First-principles data

Q: What does DFT (r2SCAN) give for CdHgTe2 (P3m1) (-2% uniaxial strain along [11-20])?
A: The mean lateral strain ε_lat is 0.659 %.

Q: What does DFT (PBEsol) give for beta-tin elemental silicon (-1.2% uniaxial strain parallel to [110])?
A: The mean lateral strain ε_lat is 0.287 %.

Task: estimate the rev-vdW-DF2 result for hexagonal boron nitride (+1.6% uniaxial strain parallel to [1-100]).
Answer: mean lateral strain ε_lat -0.112 %

Q: What does DFT (LDA) give for K4CdP2 (R-3m) (+1% uniaxial strain along [0001])?
A: The mean lateral strain ε_lat is -0.203 %.

Task: estimate the DFT (PBE) result for trigonal ordered Si0.5Ge0.25Sn0.25 (P3m1) (+1.5% uniaxial strain parallel to [11-20]).
Answer: mean lateral strain ε_lat -0.280 %

Task: estimate the DFT (PBEsol) result for tetragonal Y2SiWO8 (I-4) (+0.5% uniaxial strain parallel to [001]).
Answer: mean lateral strain ε_lat -0.112 %

Task: estimate the DFT (r2SCAN) result for hexagonal BaAlBO3F2 (P-62c) (-0.75% uniaxial strain parallel to [0001]).
Answer: mean lateral strain ε_lat 0.127 %

Q: What does DFT (r2SCAN) give for tetragonal nickel(II) selenide (P4_2/mmc) (+3% uniaxial strain parallel to [001])?
A: The mean lateral strain ε_lat is -1.355 %.